Simulation summary

Task: estimate the HSE06+D3(BJ) result for ordered InSbSe₁.₅Te₁.₅ (P2/m).
Answer: electronic density of states near the Fermi level (within about 0.2 eV) 0.231 states/eV per atom